| formula | space group | theory | formation energy [eV/atom] |
|---|---|---|---|
| CP<sub>2</sub>Sc<sub>6</sub> | P2<sub>1</sub>/c | r²SCAN | -0.99 |